We ran HSE06 ΔSCF on r2SCAN+rVV10 geometries on a surface Ga atom (bonded to 4 O, and to F of the adsorbate; 0.9 Å below the adsorbate-free surface's top heavy atom) beside reacted XeF2 (split into Xe (on Zn) and 2 × F (on Ga)) on bare non-crystalline InGaZnO4 (adsorption density 0.86 nm⁻²) (remark: its lab check passed, but had no case like this; one small patch, and a learned potential made the glass; other products may be lower) and found that its core-level Ga 2p3/2 binding-energy shift (relative to the substrate's own line) is 0.80 eV.